DFT results

tetragonal La$_4$SnSe$_3$ (space group I4/mmm, #139), +0.8% uniaxial strain along [100]; r2SCAN; volume per atom 30.7 Å³/atom